{"formula": "R3c Ag3AsS3(11-20)/Fm-3m PbS(100) heterojunction", "xc": "r²SCAN+rVV10 with HSE06 band edges", "remark": "this method missed its lab check", "conduction offset (film less substrate) [eV]": 1.01}
{"formula": "P-3m1 ZrS2(0001) on R-3m Bi2GeTe4(0001)", "xc": "r²SCAN+rVV10 with HSE06 band edges", "remark": "this method missed its lab check", "conduction offset (film less substrate) [eV]": 0.02}
{"formula": "GeBi2Te4/SnS2 bilayer", "xc": "HSE06 with a spin-orbit shift", "computed lower sheet's gap [eV]": 2.457, "computed upper sheet's gap [eV]": 0.532}
{"formula": "ZnTiTeO6", "sg": "No. 163", "xc": "r2SCAN", "electron polaron mass [m_e]": 2.2}
{"formula": "Li2C2N8·2H2O", "sg": "P-1", "case": "at 300 K", "xc": "r²SCAN+rVV10", "lattice thermal conductivity within one 100 nm grain (a) [W/(m K)]": 6.6, "lattice thermal conductivity within one 100 nm grain (b) [W/(m K)]": 6.9, "lattice thermal conductivity within one 100 nm grain (c) [W/(m K)]": 3.5}
{"formula": "CaAu2Si", "sg": "No. 63", "xc": "r2SCAN", "field gradient Vzz (Au) [×10²¹ V/m²]": -17.2, "field gradient's asymmetry (Au)": 0.09}
{"formula": "Li4FeN2", "sg": "No. 2", "xc": "r2SCAN", "distance to the next valence band of its spin [eV]": 0.01}
{"formula": "Ta6O13(TeO3)2", "sg": "No. 176", "case": "Ta-site W, growth conditions giving the lowest defect formation energy", "xc": "r²SCAN+rVV10 with HSE06 band edges", "formation energy with Fermi level in mid gap [eV]": 0.10}
{"formula": "Mn3SiC", "sg": "No. 63", "xc": "r²SCAN + spin-orbit coupling", "magnetic anisotropy constant [MJ/m³]": 0.17, "magnetic anisotropy energy [meV per magnetic atom]": 0.019, "magnetic anisotropy field [T]": 0.26, "magnetic hardness parameter": 0.29, "bound on the energy product [kJ/m³]": 277}
{"formula": "Sc2MgBi", "sg": "No. 123", "xc": "r2SCAN", "states at Fermi level with spin-orbit coupling [per eV per atom]": 0.14}
{"formula": "Sc2CrHfS6", "sg": "No. 146", "xc": "r2SCAN", "Curie Weiss temperature [K]": 3.3}
{"formula": "Ba2In2O5", "sg": "Ima2", "case": "Cl on O's site, site 8c at 0.14 0.05 0.47", "xc": "r²SCAN with HSE06 band edges", "transition level above valence band (+1/0) [eV]": 2.17, "transition level below conduction band (+1/0) [eV]": 0.02, "transition level above valence band (0/-1) [eV]": 2.17, "transition level below conduction band (0/-1) [eV]": 0.01}
{"formula": "PdPt6Cu", "sg": "Fm-3m", "xc": "r2SCAN", "field gradient Vzz (Pt) [×10²¹ V/m²]": -1.20, "field gradient's asymmetry (Pt)": 0.45}
{"formula": "CeRh3", "sg": "Pm-3m", "case": "neutral Ce vacancy, Ce-rich", "xc": "r2SCAN", "remark": "ends as Rh on Ce's site, 4.9 Å from a vacancy of Rh", "formation energy [eV]": 4.60}
{"formula": "Pd5Au2", "sg": "No. 15", "case": "Au-197 Moessbauer spectrometry", "xc": "r2SCAN", "quadrupole splitting (Au) [mm/s]": -0.08, "field gradient Vzz (Au) [×10²¹ V/m²]": -0.65, "field gradient's asymmetry (Au)": 0.97}
{"formula": "AuBi3", "sg": "P21/m", "case": "197Au Mössbauer spectrum", "xc": "r²SCAN+rVV10", "quadrupole splitting (Au) [mm/s]": 0.58, "field gradient Vzz (Au) [×10²¹ V/m²]": 5.24, "field gradient's asymmetry (Au)": 0.52}
{"formula": "ScHf5Fe4", "sg": "No. 123", "xc": "r²SCAN + spin-orbit coupling", "magnetic anisotropy constant [MJ/m³]": 1.40, "magnetic anisotropy energy [meV per magnetic atom]": 0.50, "magnetic anisotropy field [T]": 16, "magnetic hardness parameter": 5.88, "bound on the energy product [kJ/m³]": 10}
{"formula": "BiSb3S6", "sg": "No. 11", "xc": "r²SCAN + spin-orbit coupling", "remark": "The undoped crystal's own electrons and holes change the coefficient by 10 μV/K or more up to 10¹⁹ per cm³ at 900 K, and the second set's often at heavier doping and lower temperature too. Those values hang on the gap, and on giving electrons and holes the same relaxation time. r2SCAN usually makes a gap too narrow. HSE06 gives these bands a gap of 1.24 eV", "undoped Seebeck coefficient (third, 900 K) [μV/K]": -98}
{"formula": "BaAuP", "sg": "No. 63", "xc": "r²SCAN+rVV10", "field gradient Vzz (Au) [×10²¹ V/m²]": -57.9, "field gradient's asymmetry (Au)": 0.18}
{"formula": "BaYCuTe3", "sg": "No. 63", "case": "Y-site Zr", "xc": "HSE06", "remark": "further charges may be stable", "transition level above valence band (+1/0) [eV]": 0.79, "transition level below conduction band (+1/0) [eV]": 0.37}
{"formula": "SrAg2GeSe2S2", "sg": "No. 5", "xc": "r2SCAN", "rms displacement along one axis at 0 K (Ag) [Å]": 0.054, "rms displacement along one axis at 0 K (Sr) [Å]": 0.053, "rms displacement along one axis at 0 K (Ge) [Å]": 0.042, "rms displacement along one axis at 0 K (Se) [Å]": 0.047, "rms displacement along one axis at 0 K (S) [Å]": 0.057}
{"formula": "Mn3Ni12Ag", "sg": "No. 123", "xc": "r²SCAN + spin-orbit coupling", "magnetic anisotropy constant [MJ/m³]": -0.056, "magnetic anisotropy energy [meV per magnetic atom]": -0.0043}
{"formula": "Hf3VPd12", "sg": "No. 123", "xc": "r²SCAN + spin-orbit coupling", "orbital moments (spins along c, V) [μB]": -0.014, "orbital moments (spins along a, V) [μB]": -0.011}
{"formula": "Ba3In2(PO4)4", "sg": "No. 14", "case": "hole transport", "xc": "r²SCAN + spin-orbit coupling", "remark": "The holes are so heavy that they may hop rather than move in bands, which the calculation assumes", "highest power factor over relaxation time (300 K) [×10¹⁰ W/(m K² s)]": 5.0, "highest power factor over relaxation time (600 K) [×10¹⁰ W/(m K² s)]": 5.7, "highest power factor over relaxation time (900 K) [×10¹⁰ W/(m K² s)]": 5.9}